{"compound": "Cu4Zn", "space_group": "I4/m", "method": "r²SCAN", "real part of the dielectric constant at a wavelength of 633 nm": -14, "Im(ε) at 633 nm": 2.4}
{"compound": "Sc3PtAu2", "space_group": "P4/mmm", "method": "r²SCAN", "real part of the dielectric constant at a wavelength of 633 nm": -4.2, "Im(ε) at 633 nm": 5.1}
{"compound": "RhCuAl2", "space_group": "P4/mmm", "method": "r²SCAN", "real part of the dielectric constant at a wavelength of 633 nm": -7.5, "Im(ε) at 633 nm": 5.3}
{"compound": "Sc4O", "space_group": "Pm-3m", "method": "r²SCAN", "real part of the dielectric constant at a wavelength of 633 nm": -1.3, "Im(ε) at 633 nm": 16}